Task: estimate the PET-OMat-S+D3(BJ) (machine-learned potential) result for AgAuI2 in P3m1.
Answer: mean atomic volume 30.4 Å³ per atom

Q: What does MACE-MPA-0 (machine-learned potential) give for InNbS₄ in I4̄?
A: The mean atomic volume is 29.4 Å³ per atom.